Simulation summary

monoclinic HfO2 (P21/c), F on O's site, charge -1, on the O site with 3 Hf at 2.04 to 2.14 Å, atom: Hf with 6 O at 2.07 to 2.28 Å and 1 F at 2.24 Å, 2.2 Å from the defect
functional: DFT (r2SCAN)
ground-state Bader charge of Hf: 2.30 e
Hf Bader charge variation ΔQ with respect to the perfect lattice: -0.35 e